We ran GGA-PBEsol on orthorhombic Zr3In (Pmmm, No. 47) and found that its longitudinal speed of sound in a polycrystal is 4.611 km/s, its transverse speed of sound in a polycrystal is 2.397 km/s and its elastic Debye temperature is 286.2 K.